First-principles data

BaCuCl3 (#63) (temperature: 900, bands: hse06, carriers: electrons, doping: 19) was studied in AMSET without the carriers' screening of phonons (r2SCAN's bands fitted to HSE06's, with spin-orbit coupling), where its n-type Seebeck coefficient S (10¹⁹ cm⁻³, 900 K, AMSET) equals -422 μV K⁻¹, its n-type PF_max at 900 K calculated with AMSET equals 2.7 μW/(cm K²), its peak n-type thermoelectric power factor S²σ at 900 K along the most favorable axis, from AMSET equals 7.0 μW/(cm K²), its n-type power factor anisotropy at 900 K (AMSET, best-axis peak over worst-axis value at the same doping) equals 42.4 and its maximum n-type thermoelectric figure of merit at 900 K for an assumed κL equals 0.21.